Ti4AlC2Se (space group #187), same cell size and shape as Ti4GaC2Se by r2SCAN+SOC → density of states within about 0.2 eV of the Fermi level 0.248 states/eV per atom